compound	space group	theory	compression modulus [GPa]
Na₈GdGa₄AlGe₆O₂₄(BH₄)₂	P-4	DFT-r2SCAN	47
InAl7Sb8	C2	r²SCAN+rVV10	56